Computed values

Task: estimate the GAM result for a neutral vacant Ti site (site 1 of 3) in Ti4VO8 (space group C2/m) (relative to the pure elements, supercell of 26 atoms) (remark: doubtful: it includes the strain energy of another functional's geometry).
Answer: formation energy 1.85 eV